DFT results

compound	symmetry	system	functional	remark	result
Ca2NiCuSn4 intermetallic	Amm2	(010) surface plane, 6.5 Å slab	PBEsol	doubtful: the cell's symmetry or starting geometry may have kept it from a lower structure	surface energy 0.84 J/m²
rubidium arsenide Rb3As2	C2/c	neutral interstitial H atom, arsenic-rich, 30 atoms/cell	HSE06	doubtful: it includes the strain energy of another functional's geometry	defect formation energy -0.44 eV